DFT results

At the r²SCAN+rVV10 level, H2 adsorbed on TiN(111) with 1 ML of O in the next N positions and H on 1/3 of the O, holding the O-WCl4* left by O-H* + WCl5 → O-WCl4* + HCl (lateral cell area: 0.93 nm²) (remark: the precursor's own reaction is doubtful) shows a supercell dipole moment change due to adsorption, positive when the positive end points to the vacuum of 0.18 e Å, a work function change ΔΦ on adsorption of -0.36 eV, a ΔE_ZPE of adsorption of 0.15 eV and a ΔS_ads^harm at 250 °C, 1 bar of -116 J/(mol K).